{"formula": "NbOCl3·H2O", "sg": "P21/c", "case": "window: 700 1400", "xc": "r2SCAN", "strongest Raman line between 700 and 1400 cm⁻¹ [cm⁻¹]": 722, "scattering efficiency of the strongest Raman line between 700 and 1400 cm⁻¹ [10⁻⁹ per cm and steradian]": 1582.1, "scattering efficiency of all the Raman lines between 700 and 1400 cm⁻¹, longitudinal ones aside [10⁻⁹ per cm and steradian]": 1584.1, "share of the strongest Raman line between 700 and 1400 cm⁻¹ in the spectrum's area [%]": 53, "highest vibration at Γ, without the longitudinal shift [cm⁻¹]": 3632}
{"formula": "NaAlTeO₃F₂", "sg": "P2₁/c", "case": "window: 700 1400", "xc": "r2SCAN", "strongest Raman line between 700 and 1400 cm⁻¹ [cm⁻¹]": 832, "scattering efficiency of the strongest Raman line between 700 and 1400 cm⁻¹ [10⁻⁹ per cm and steradian]": 103.4, "scattering efficiency of all the Raman lines between 700 and 1400 cm⁻¹, longitudinal ones aside [10⁻⁹ per cm and steradian]": 125.8, "share of the strongest Raman line between 700 and 1400 cm⁻¹ in the spectrum's area [%]": 37, "highest vibration at Γ, without the longitudinal shift [cm⁻¹]": 855}
{"formula": "MgZrTa2O8", "sg": "C2/c", "case": "window: 700 1400", "xc": "PBEsol", "strongest Raman line between 700 and 1400 cm⁻¹ [cm⁻¹]": 833, "scattering efficiency of the strongest Raman line between 700 and 1400 cm⁻¹ [10⁻⁹ per cm and steradian]": 114.5, "scattering efficiency of all the Raman lines between 700 and 1400 cm⁻¹, longitudinal ones aside [10⁻⁹ per cm and steradian]": 125.5, "share of the strongest Raman line between 700 and 1400 cm⁻¹ in the spectrum's area [%]": 9, "highest vibration at Γ, without the longitudinal shift [cm⁻¹]": 833}
{"formula": "CaBa₂SeO₆", "sg": "Fm3̄m", "case": "window: 700 1400", "xc": "r2SCAN", "strongest Raman line between 700 and 1400 cm⁻¹ [cm⁻¹]": 712, "scattering efficiency of the strongest Raman line between 700 and 1400 cm⁻¹ [10⁻⁹ per cm and steradian]": 164.7, "scattering efficiency of all the Raman lines between 700 and 1400 cm⁻¹, longitudinal ones aside [10⁻⁹ per cm and steradian]": 164.7, "share of the strongest Raman line between 700 and 1400 cm⁻¹ in the area of all above 50 cm⁻¹, longitudinal ones aside [%]": 49, "highest vibration at Γ, without the longitudinal shift [cm⁻¹]": 712}
{"formula": "AlTaO₄ (aluminum tantalate)", "sg": "P2/c", "case": "window: 700 1400", "xc": "PBEsol", "strongest Raman line between 700 and 1400 cm⁻¹ [cm⁻¹]": 842, "scattering efficiency of the strongest Raman line between 700 and 1400 cm⁻¹ [10⁻⁹ per cm and steradian]": 247.5, "scattering efficiency of all the Raman lines between 700 and 1400 cm⁻¹, longitudinal ones aside [10⁻⁹ per cm and steradian]": 249.7, "share of the strongest Raman line between 700 and 1400 cm⁻¹ in the area of all above 50 cm⁻¹, longitudinal ones aside [%]": 30, "highest vibration at Γ, without the longitudinal shift [cm⁻¹]": 842}
{"formula": "Li2WO4", "sg": "P212121", "case": "window: 700 1400", "xc": "r2SCAN", "strongest Raman line between 700 and 1400 cm⁻¹ [cm⁻¹]": 857, "scattering efficiency of the strongest Raman line between 700 and 1400 cm⁻¹ [10⁻⁹ per cm and steradian]": 484.5, "scattering efficiency of all the Raman lines between 700 and 1400 cm⁻¹, longitudinal ones aside [10⁻⁹ per cm and steradian]": 822.4, "share of the strongest Raman line between 700 and 1400 cm⁻¹ in the spectrum's area [%]": 22, "highest vibration at Γ, without the longitudinal shift [cm⁻¹]": 926}
{"formula": "ZnSeO4", "sg": "Cmcm", "case": "window: 700 1400", "xc": "r2SCAN", "strongest Raman line between 700 and 1400 cm⁻¹ [cm⁻¹]": 875, "scattering efficiency of the strongest Raman line between 700 and 1400 cm⁻¹ [10⁻⁹ per cm and steradian]": 358.9, "scattering efficiency of all the Raman lines between 700 and 1400 cm⁻¹, longitudinal ones aside [10⁻⁹ per cm and steradian]": 746.2, "share of the strongest Raman line between 700 and 1400 cm⁻¹ in the area of all above 50 cm⁻¹, longitudinal ones aside [%]": 35, "highest vibration at Γ, without the longitudinal shift [cm⁻¹]": 926}
{"formula": "VCd₂BiO₆", "sg": "Cmc2₁", "case": "window: 700 1400", "xc": "r2SCAN", "remark": "with a line 91% as strong at 812 cm⁻¹", "strongest Raman line between 700 and 1400 cm⁻¹ [cm⁻¹]": 867}